Calculations on β-RbCuC2 with DFT (PBEsol) yield a m_e* of 0.48 mₑ. With DFT (PBEsol), we obtain for SiC2N4 (Pn-3m) (+1% biaxial strain in the (001) plane) a m_e* of 1.22 mₑ.